Calculated properties

[DFT (PBEsol)] hafnium zirconium titanium oxide HfZr₂TiO₈ in R3̄m, rhombohedral: E_form = -3.4 eV atom⁻¹
[DFT (r2SCAN)] ilmenite-type MgGeO₃: direction-averaged hole mass mh (harmonic mean) = 1.991 m_e
[AM05] lead tin telluride Pb₃SnTe₄ in P4/mmm, tetragonal, +2.4% biaxial strain in the (001) plane: electron effective mass = 0.13 m_e
[HSE06@PBE] MgIn₂GeO₆ in P6̄m2, hexagonal, at 8 GPa: computed bandgap = 1.7 eV
[PBEsol+D3(BJ)] Cd₃Pb₂SiCl₁₈, sheet, on the lattice of Zn3Pb2SiCl18: conduction band minimum below the vacuum level = 6.1 eV
[DFT (PBEsol)] IrCu in R-3m: density of states within about 0.2 eV of the Fermi energy = 1.156 states/eV per atom, Fermi-surface average of vF = 3.744 10⁵ m/s
[DFT (PBEsol)] intermetallic MnFeCoGa in F4̄3m, cubic: density of states within about 0.2 eV of the Fermi energy = 0.976 states/eV per atom, Fermi-surface average of vF = 1.134 10⁵ m/s, spin polarisation of the electronic states near the Fermi level = 90.14 %, largest on-site spin moment = 2.385 μ_B
[DFT (PBE)] CsKPtCl₃Br₃ in R3m, rhombohedral (remark: without LO-TO splitting): highest optical phonon frequency at Γ = 302 1/cm